With rev-vdW-DF2, we obtain for ScInAl2N4 [R-3m] (remark: doubtful: it includes the strain energy of another functional's geometry) a ΔH_f of -1.12 eV per atom.
Calculations on As2Sb2Se3Te3 [Cm] with PBE+D3(BJ) yield a ΔH_f of -0.09 eV per atom.
Calculations on monoclinic ordered In0.5Ga0.5Sb [Cm] with PET-OMat-S (machine-learned potential) yield a ΔH_f of 0.01 eV per atom.
Calculations on orthorhombic ordered WGe0.5Si1.5 [Amm2] with PET-OMAD-S (machine-learned potential) yield a ΔH_f of -0.32 eV per atom.
With PBE, we obtain for monoclinic Ti2W3 [C2/m] (remark: doubtful: it includes the strain energy of another functional's geometry) a ΔH_f of -0.04 eV per atom.
Calculations on a nanosheet of AlB3N4 with rVV10 (remark: doubtful: it includes the strain energy of another functional's geometry) yield a ΔH_f of -0.93 eV per atom.
Calculations on tetragonal Ba4O12SbScTa2 [P4/mmm] with MACE-MPA-0 (machine-learned potential) yield a ΔH_f of -2.94 eV per atom.
With RPBE, we obtain for Ba4Ge2Se4TeS3 [Pm] (remark: doubtful: it includes the strain energy of another functional's geometry) a ΔH_f of -1.29 eV per atom.